First-principles data

an independent-particle absorption spectrum (r2SCAN+rVV10, shifted to HSE06's gap) predicts that Rb2SnO2 (space group P212121) has a birefringence at 589 nm of 0.107, an index of refraction at 589 nm of 2.02 and a computed blueshift of the optical absorption onset from the electronic band gap of 0.00 eV. DD-r2SCANH with spin-orbit coupling predicts that Al2UO6 (space group P-31m) has an excess of the smallest direct bandgap over the fundamental bandgap at the DD-r2SCANH level of 0.00 eV. r2SCAN+rVV10 gives FeIn<sub>2</sub>GaSe<sub>4</sub> (space group P1) an average volume per atom of 25.9 Å^3/atom. r2SCAN+rVV10 predicts that TlLaSe2 (space group P63/mmc) has a largest principal effective mass of holes of 0.50 mₑ, an energy separation between the highest and second-highest valence bands at the VBM k-point of 0.88 eV, a minimum energy separation to the next conduction band for states near the CBM of 0.00 eV, a closest approach in energy of the top valence band to the next lower band around the VBM of 0.69 eV, a magnitude of the exchange splitting of the conduction band edge of 0.00 eV and an energy separation between the VBM and the opposite-spin valence band edge of 0.00 eV.